At the DFT (LDA) level, monoclinic SnSi$_{5}$GeC$_{5}$ [Pm, no. 6] shows a theoretical band gap of 0.00 eV.
At the PBE+D4 level, a 2D sheet of monoclinic SbPO$_{4}$ [P2$_{1}$/m, no. 11] (1L nanosheet) shows a theoretical band gap of 3.99 eV.
According to HSE06@PBE, monoclinic Mo$_{3}$S$_{4}$Se$_{2}$ [Cm, no. 8] has a theoretical band gap of 1.19 eV.
At the DFT-PBEsol level, a (100)-oriented tetragonal NbTiO$_{4}$ surface [I$\bar{4}$m2, no. 119] (film thickness 5.9 Å) shows a theoretical band gap of 0.00 eV.
At the LDA (VWN) level, a (110) surface slab of InAs (thickness ≈ 9 Å, Sb substituted for the outermost As) shows a theoretical band gap of 0.53 eV.
At the revPBE level, cubic KRbCrF$_{6}$ [F$\bar{4}$3m, no. 216] shows a theoretical band gap of 0.00 eV.
According to rVV10, the (001) surface of CoAs2 [P21/c] (10.6 Å film) has a theoretical band gap of 0.00 eV. Measurements on bulk CoAs2 (P21/c) find a band gap of 0.35 eV (thermal gap, approximate).
At the PBE0@PBE level, monoclinic NaAuO$_{2}$ [C2/m, no. 12] shows a theoretical band gap of 3.55 eV.